Calculated properties

With r²SCAN, we obtain for palladium gold germanide (Pd8AuGe2) (space group Immm) an imaginary part of the interband dielectric function at 0.5 eV of 88, an imaginary part of the interband dielectric function at 0.75 eV of 51, an imaginary part of the interband dielectric function at 1 eV of 43, an imaginary part of the interband dielectric function at 1.25 eV of 32, an imaginary part of the interband dielectric function at 1.5 eV of 29 and an imaginary part of the interband dielectric function at 2 eV of 18.
Calculations on YHf2Ir3 intermetallic (space group P4/mmm) with r²SCAN yield an imaginary part of the interband dielectric function at 3 eV of 12 and an imaginary part of the interband dielectric function at 5 eV of 15.
Calculations on ScHf3Ga12 (space group P4mm) with r²SCAN yield an imaginary part of the interband dielectric function at 3 eV of 25 and an imaginary part of the interband dielectric function at 5 eV of 11.
With r²SCAN, we obtain for tantalum nickel silicide (Ta4NiSi) (space group I422) an imaginary part of the interband dielectric function at 3 eV of 17 and an imaginary part of the interband dielectric function at 5 eV of 10.